DFT results

At the PBE+U level, triclinic MnZrSiO5 [P-1, triclinic] shows a formation energy per atom of -3.19 eV/atom. According to DFT (PBE), Cu3Au-type HfIr3 has a formation energy per atom of -0.76 eV/atom. According to MACE-MPA-0+D3(BJ) (machine-learned potential), YAH (yttrium monoaluminate) has a formation energy per atom of -3.46 eV/atom. In the lab, YAlO3 (perovskite, Pnma) shows a formation enthalpy of -1813.4 kJ/mol, or -3.7589 eV/atom (298 K). At the AM05 level, Li2RhAlO4 [P-3m1] shows a formation energy per atom of -1.74 eV/atom. At the DFT (PBEsol) level, trigonal K2BaMgP2O8 [P-3m1, trigonal] shows a formation energy per atom of -2.68 eV/atom. At the DFT (PBEsol) level, tetragonal Ba2ZrTiO6 [P4mm, tetragonal] (P4mm symmetry prior to optimization) shows a formation energy per atom of -3.31 eV/atom. According to rev-vdW-DF2, tetragonal ZnCu3S4 [P4mm, tetragonal] has a formation energy per atom of -0.09 eV/atom. At the DFT-LDA level, tetragonal BaSr2Ti3O9 [P4/mmm, tetragonal] (remark: doubtful: it includes the strain energy of another functional's geometry) shows a formation energy per atom of -3.51 eV/atom. According to SevenNet-0+D3(BJ) (machine-learned potential), tetragonal In4Sb3Bi [P-4m2, tetragonal] has a formation energy per atom of 0.00 eV/atom. According to DFT-LDA, trigonal InGaN2 [P3m1, trigonal] (remark: doubtful) has a formation energy per atom of -0.38 eV/atom. According to DFT-LDA, orthorhombic Ge2SSe [Pmn21, orthorhombic] (remark: doubtful: it includes the strain energy of another functional's geometry) has a formation energy per atom of -0.27 eV/atom. At the DFT (PBE) level, orthorhombic Hf2NbSiO8 [Cmm2, orthorhombic] shows a formation energy per atom of -2.96 eV/atom.